We ran r2SCAN+rVV10 on a free-standing HfO$_{2}$ slab (parent phase: polar orthorhombic Pca21, orientation: (010), cation layers: 4) (polar axis [001], no adsorbates) (remark: this method missed its lab check; it may have no barrier to the lower form; only metastable) and found that its cation interlayer relaxation Δd_1,2 vs. bulk (counted from the surface inward, top and bottom averaged) is -3.7 % and its cation interlayer relaxation Δd_2,3 vs. bulk (counted from the surface inward, top and bottom averaged) is 0.4 %. When the gas-phase reaction Sc(NMe2)3 + NH3 → Sc(NH2)(NMe2)2 + HNMe2 is calculated with r2SCAN-D4//PBE0-D3(BJ) (remark: not checked against measurements), the enthalpy of reaction at 298 K is -0.6 kJ mol⁻¹. When CH$_{3}$NH$_{2}$ adsorbed on NiSi(111) exposing both Ni and Si atoms is calculated with RPBE//rev-vdW-DF2 (remark: the same calculation in rev-vdW-DF2 missed its lab check), the adsorption energy (negative values indicate binding) is -0.86 eV and the formation energy w.r.t. CH$_{4}$(g) + NH$_{3}$(g) + H$_{2}$(g) is 0.30 eV. When Sc-doped wurtzite GaN with Sc on 25% of cation sites ((0001) film, biaxial strain ε = -1%, one Ga$_{36}$Sc$_{12}$N$_{48}$ quasirandom cell, no domain walls) is calculated with DFT (LDA) (remark: not checked against measurements), the e33 piezoelectric coefficient is 1.29 C m⁻², the e31 piezoelectric coefficient is -0.61 C m⁻², the e15 piezoelectric coefficient is -0.35 C m⁻² and the effective piezoelectric stress coefficient e$_{31}$,f of a clamped film is -1.18 C m⁻². We ran scalar-relativistic PBE0 on a single gas-phase pair of neutral Na and As atoms (energies in the center-of-mass system, collision at zero impact parameter, lowest state found) (remark: not checked against measurements) and found that its minimum internuclear distance at a collision energy of 1000 eV is 0.4483 Å and its minimum internuclear distance at a collision energy of 3000 eV is 0.2956 Å. When the gas-phase ligand exchange Ir(CH2CHCHCH2)Cp + AlH3 → IrH(CH2CHCHCH2) + AlH2Cp is calculated with PBE0-D3(BJ)//ωB97X-D3(BJ) (remark: not checked against measurements; one step's saddle wasn't found in DFT), the TS enthalpy at 298 K relative to separated reactants (singlet pathway, step 1 of 2) is 25.0 kJ mol⁻¹. When an In atom (neighbours O at 2.13, 2.17, 2.17, 2.18, 2.21 and 2.31 Å; nearest metal Zn at 3.01 Å; 3.83 Å from the defect) at interstitial H (charge 0; as H on metal; nearest metals Zn at 1.7 Å, Zn at 2.0 Å, Ga at 2.6 Å, Ga at 3.3 Å and In at 3.3 Å) in amorphous indium gallium zinc oxide with an atomic ratio of In:Ga:Zn = 1:1:2 is calculated with DFT (r2SCAN) (remark: a learned potential made the glass; the structure isn't a minimum in HSE06; this method's Ga and In couplings were 30 to 70% too small in two measured radicals; the isotropic part lacks core polarization; this form is never the stable one in HSE06), the ¹¹⁵In isotropic hyperfine coupling constant is -86.4 MHz, the A$_{min}$(¹¹⁵In) (hyperfine principal value of smallest magnitude) is -85.1 MHz, the principal value of A(¹¹⁵In) with the second-largest magnitude is -86.2 MHz and the ¹¹⁵In HFCC (largest-magnitude principal component) is -87.7 MHz. We ran transition-state theory on r2SCAN+rVV10 on the reaction Hf(MeCp)2Me(OMe) → Hf(MeCp)2(OMe)* + Me* (Hf(MeCp)2Me(OMe) = methoxo(methyl)bis(methylcyclopentadienyl)hafnium) on Cu$_{2}$O(100) with 5.6×10¹⁴ cm⁻² bridging OH (copper native oxide model) (cell footprint 1.43 nm², gas pressure set to 10 Pa) (remark: this method missed its lab check on sticking probabilities; the product can fall back, so it assumes a further step that takes 1 s; with estimated vibrations) and found that its log10 of the net rate per site in s⁻¹ at 150 °C, ignoring competing reactions is -3.2, its log10 of the net rate per site in s⁻¹ at 250 °C, ignoring competing reactions is -3.6, its log10 of the net rate per site in s⁻¹ at 350 °C, ignoring competing reactions is -5.5 and its log10 of the net rate per site in s⁻¹ at 450 °C, ignoring competing reactions is -7.1. We ran LAK on r2SCAN geometries on a Zn atom (bonded to 3 O; 3.78 Å from the defect) at an O vacancy (charge 0; the missing O was bonded to 2 In and 2 Zn; nearest metals In at 2.1 Å, Zn at 2.1 Å, Zn at 2.6 Å, In at 3.2 Å and In at 3.5 Å) in amorphous In-Ga-Zn oxide (In:Ga:Zn = 4:2:3) (remark: such values missed their lab check; a learned potential made the glass; it may ionize in a larger cell; includes a lasting rearrangement of the glass) and found that its ⁶⁷Zn NMR quadrupolar coupling parameter C_Q is 51.4 MHz. When the reaction O-H* + Ru(tmm)(CO)3 → O-Ru(CO)3(tmm·H)* (Ru(tmm)(CO)3 = tricarbonyl(trimethylenemethane)ruthenium) at a full inhibitor layer of butylphosphonic acid (bound by BuPO3H2 + OH* → PC4H10O3* + H2O; 4.5 per nm²) on hydroxylated monoclinic ZrO$_{2}$($\bar{1}$11) with 4.5 bridging OH nm⁻² (slab cell with a surface area of 1.33 nm²) is calculated with ωB97M-V//r2SCAN+rVV10 (remark: not checked against measurements; a structure isn't fully relaxed; from a constrained structure, not a true saddle; other bonds change too; the reference layer relaxed to a lower form), the transition-state energy referenced to the reactants at infinite separation is 6.90 eV, the activation barrier relative to the adsorbed state is 7.59 eV and the transition-state destabilization by the inhibitor (positive if raised), inhibited minus uninhibited surface at their respective best sites is 6.46 eV. When aqueous-phase [Co(NH$_{3}$)$_{5}$(H$_{2}$O)]2+ (octahedral quartet, three unpaired electrons) is calculated with B3LYP-D4/C-PCM with no outer waters, the shortest bond length from Co to ammonia is 2.171 Å, the longest bond length from Co to ammonia is 2.192 Å and the r(Co–O$_{water}$) is 2.264 Å. We ran HSE06 on r2SCAN geometries on the 18 Zn atoms in amorphous indium gallium zinc oxide with an atomic ratio of In:Ga:Zn = 2:1:1 (quenched, defect-free, sample ID 2) (remark: such values missed their lab check; a learned potential made the glass) and found that its ⁶⁷Zn C_Q magnitude averaged over all sites is 24.8 MHz and its magnitude of the ⁶⁷Zn quadrupole coupling constant C_Q averaged over the 13 atoms with 4 O nearest neighbors is 23.6 MHz. When the initial uptake of tetrakis(dimethylamido)hafnium with no inhibitor on bare W(110) versus amorphous Si3N4 with 4.3 F and 4.3 NH per nm² (precursor partial pressure 10 Pa) is calculated with transition-state theory on rev-vdW-DF2//r2SCAN+rVV10 (no better than guessing on published processes) (remark: this method missed its lab check on sticking probabilities; first steps on ideal surfaces, not a film's selectivity; one patch of a glass that a learned potential made; the limits are for a further step that takes 1 s or no time; the slab has a lower form; this approach missed its lab check on selectivity; uptake on W(110) may be too high), the lower limit of log10 of the uptake rate on W(110) over that on fluorinated Si3N4 (150 °C) is 1.5, the lower limit of log10 of the uptake rate on W(110) over that on fluorinated Si3N4 (250 °C) is 3.0, the lower limit of log10 of the uptake rate on W(110) over that on fluorinated Si3N4 (350 °C) is 4.0, the upper limit of log10 of the uptake rate on W(110) over that on fluorinated Si3N4 (150 °C) is 3.1, the upper limit of log10 of the uptake rate on W(110) over that on fluorinated Si3N4 (250 °C) is 4.4 and the upper limit of log10 of the uptake rate on W(110) over that on fluorinated Si3N4 (350 °C) is 5.3. We ran DFT (r2SCAN) on an O atom (bonded to 1 In and 3 Zn; 2.79 Å from the defect) at an O vacancy holding one H (charge -1; as H on metal; the missing O was bonded to 2 Ga and 2 Zn; nearest metals Ga at 1.3 Å, Zn at 1.8 Å, Zn at 2.0 Å, Zn at 3.1 Å and Ga at 3.6 Å) in amorphous indium gallium zinc oxide with an atomic ratio of In:Ga:Zn = 1:3:6 (remark: such values missed their lab check; a learned potential made the glass; metals trap two of the electrons, and in HSE06 such forms are almost never as stable as charge +1; includes a lasting rearrangement of the glass) and found that its nuclear quadrupole coupling constant C_Q of ¹⁷O is 3.73 MHz and its quadrupolar asymmetry parameter η$_{Q}$ is 0.15. When the step in which adsorbed RhCl(CO)$_{2}$ and adsorbed AlH$_{3}$ react to give adsorbed AlH$_{3}$Cl and adsorbed Rh(CO)$_{2}$ on Al/Rh-terminated RhAl(110) is calculated with RPBE//rev-vdW-DF2 (remark: further bonds break past the saddle), the E$_{TS}$ − E$_{IS}$, with the reactants adsorbed separately as the initial state is 0.68 eV. We ran DFT (PBEsol) on the Σ37 (750)[001] symmetric tilt grain boundary in fcc Rh (remark: the same calculation in r2SCAN missed its lab check) and found that its grain boundary energy is 1.638 J/m^2. We ran DFT (r2SCAN) on an In atom (bonded to 6 O; 2.83 Å from the defect) at interstitial H (charge +1; as a hydroxyl; nearest metals In at 2.7 Å, In at 2.7 Å, In at 2.8 Å, In at 3.1 Å and In at 3.3 Å) in In$_{2}$O$_{3}$ in the amorphous state (remark: such values missed their lab check, which had only other elements; a learned potential made the glass; includes a lasting rearrangement of the glass; the sign means little, as η is near 1) and found that its C_Q(¹¹⁵In) is 121 MHz and its quadrupolar asymmetry parameter η$_{Q}$ is 0.92. When the etch step PF3(g) → F (on 2 Mg) + PF2 (on 2 Mg and 1 O) (PF3 breaking its P-F bond) on bare (100) surface of MgO (1.41 nm² slab model) is calculated with HSE06-D3(BJ)//r2SCAN+rVV10 (remark: not checked against measurements; the path starts from an adduct; the product is barely a minimum; the saddle covers only a later part of the step; the saddle covers only part of the step; the saddle may be that of another motion), the reverse barrier is 0.00 eV. When one Cl atom on free-standing pristine monolayer h-BN (at the transition state for passing through) is calculated with r2SCAN+rVV10 (remark: bonds of the sheet break open), the net spin moment is 1 μ_B. When Al(N(CH$_{3}$)$_{3}$)* decomposition to Al* and N(CH$_{3}$)$_{3}$* on aluminum-terminated Al$_{3}$Ta(110) is calculated with harmonic transition-state theory on RPBE//rev-vdW-DF2, the log10(k$_{f}$/s⁻¹) at 200 °C is 11.4, the log10(k$_{f}$/s⁻¹) at 300 °C is 11.7, the log10(k$_{f}$/s⁻¹) at 400 °C is 11.9 and the lg(k$_{rev}$/s⁻¹) at 300 °C, site-normalised, unit coverages is 10.2. We ran ωB97M-V//ωB97X-D3(BJ) on gas-phase elimination of the OH⁻ anion from Rh(OH)$_{3}$⁻ to leave Rh(OH)$_{2}$ (remark: not checked against measurements) and found that its ΔE of dissociation at 0 K is 3.07 eV. When gallium on the silicon site in 4H-SiC (4H polytype, charge 0, spin 1/2, on the hexagonal site of Si, about C1 symmetry, nucleus: Si with 4 C at 1.85 to 1.89 Å, 1.85 Å from the atom with the most spin) is calculated with PBEsol on HSE06 geometries (remark: the isotropic part lacks core polarization), the ²⁹Si a$_{iso}$ is 7.14 MHz and the A$_{dip}$(²⁹Si) (A∥ = A$_{iso}$ + 2A_dip) is 0.20 MHz. When the reaction Br* + H* → HBr (ligand's removal by adsorbed hydrogen; following HBr → Br* + H*) on pristine Ru(0001) surface (lateral cell area of 1.01 nm²) is calculated with transition-state theory on RPBE//r2SCAN+rVV10 (remark: not checked against measurements; the products lie above the transition state), the decadic logarithm of the kinetic constant for passing over the barrier, k in s⁻¹, at 100 °C is -13.4, the decadic logarithm of the kinetic constant for passing over the barrier, k in s⁻¹, at 200 °C is -7.5, the decadic logarithm of the kinetic constant for passing over the barrier, k in s⁻¹, at 300 °C is -3.6 and the decadic logarithm of the kinetic constant for passing over the barrier, k in s⁻¹, at 400 °C is -0.9. When a pair made of an interstitial cobalt atom and a substitutional boron dopant in Si (global-minimum configuration found for each charge state) is calculated with DFT (r2SCAN), the minimum principal component of the elastic dipole tensor for q = 0 (positive = expansive) is -10.9 eV, the median of the three elastic dipole tensor eigenvalues for the defect with charge 0 (positive when the crystal tends to expand) is -7.6 eV and the largest eigenvalue of the defect force-dipole tensor at charge 0 (positive when the defect expands the lattice) is -7.6 eV. We ran r2SCAN+rVV10 on the reaction O-SiH(NMe2)2* + H2O → O-SiH(NMe2)(OH)* + HNMe2 (co-reactant's ligand exchange; following O-H* + SiH(NMe2)3 → O-SiH(NMe2)2* + HNMe2; the grafted Si is bonded to one O of the surface) on amorphous SiO$_{2}$ with a surface OH concentration of 4.1 per nm² (lateral cell area of 1.45 nm²) (remark: one patch of a glass that a learned potential made) and found that its formed Si-O bond length in the final state (FS) is 1.65 Å and its formed H-O bond length in the final state (FS) is 0.98 Å. When an In atom (with a share of the trapped electrons; neighbours O at 2.21, 2.22, 2.22 and 2.29 Å; nearest metal Zn at 3.04 Å; 1.96 Å from the defect) at an O vacancy (charge 0; the missing O was bonded to 3 In; nearest metals In at 2.0 Å, In at 2.1 Å, In at 2.3 Å, In at 2.9 Å and Zn at 3.2 Å) in amorphous indium gallium zinc oxide with an atomic ratio of In:Ga:Zn = 10:1:1 is calculated with DFT (r2SCAN) (remark: a learned potential made the glass; it may ionize in a larger cell), the increase in s-electron count within the atomic sphere relative to the same atom without the defect is 0.10. When Ga-site Sn with added H close to the a-SiO$_{2}$/a-InGaZnO$_{4}$ interface (depth in a-InGaZnO$_{4}$ = 2.6 Å, relative to interface 1) is calculated with DFT (r2SCAN) (remark: one site in one model; not checked against measurements), the ΔE$_{pass}$ relative to H$_{2}$ molecules, E$_{F}$ at mid-gap of a-InGaZnO$_{4}$ (negative = exothermic) is -1.19 eV. When an interstitial hydrogen atom in orthorhombic TiSi$_{2}$ (space group Fddd, #70) (other low-energy H position, 2 Si + 2 Ti coordination, distance to nearest ideal Si site 1.50 Å) is calculated with DFT (r2SCAN) (remark: rough, from a coarse k-mesh), the trace of the relaxation volume tensor is 2.3 Å3. When Ca,W-codoped polar orthorhombic Hf$_{0.5}$Zr$_{0.5}$O$_{2}$ (Pca2₁) with 6.25% Ca and 6.25% W on the cation sites (fully relaxed Hf$_{14}$Zr$_{14}$Ca$_{2}$W$_{2}$O$_{64}$ supercell, one special quasi-random structure) is calculated with r2SCAN+rVV10, the Z*(Ca), mean is 2.57 e, the Z*(Hf), mean is 5.28 e, the Z*(Zr), mean is 5.36 e, the Z*(W), mean is 6.67 e and the Z*(O), mean is -2.61 e. We ran DFT (r2SCAN) on a Ga atom (bonded to 5 O; 3.91 Å from the defect) at an O vacancy holding one H (charge +1; as H on metal; the missing O was bonded to 3 In and 1 Zn; nearest metals In at 1.9 Å, In at 2.5 Å, In at 2.5 Å, Zn at 2.6 Å and In at 3.3 Å) in amorphous indium gallium zinc oxide with an atomic ratio of In:Ga:Zn = 5:1:3 (remark: such values missed their lab check; a learned potential made the glass; includes a lasting rearrangement of the glass) and found that its ⁷¹Ga NMR quadrupolar coupling parameter C_Q is -15.4 MHz and its quadrupolar asymmetry parameter η$_{Q}$ is 0.51. We ran RPBE on cubic RuAl (space group Pm$\bar{3}$m, #221) (under uniaxial tension along [111], all other stress components relaxed) (remark: past the first instability in r2SCAN) and found that its true stress at 30% elongation is 20.4 GPa. We ran r2SCAN+rVV10 on rescaled rev-vdW-DF2 geometries on Cl substituting for one Al atom in the first atomic layer of Al-terminated γ-TiAl(110) (4-atom reference cell for Miller indices, Cl off its nominal site in the optimized geometry) (remark: the same calculation in rev-vdW-DF2 missed its lab check on pure metals; the slab may have a lower magnetic state) and found that its energy to replace one aluminum atom with chlorine, referred to gaseous HCl less half a molecule of H$_{2}$ and to solid aluminum is -0.35 eV and its energy of the impurity at this site relative to the same kind of site 5.5 Å deep (negative means more stable here) is -3.02 eV.